Task: estimate the RPBE//rev-vdW-DF2 result for Ru(0001) with adsorbed CH2CHCO (remark: the same calculation in rev-vdW-DF2 missed its lab check; some starts fell apart, so it may be short-lived).
Answer: formation energy referenced to gas-phase CH4, H2O and H2 3.97 eV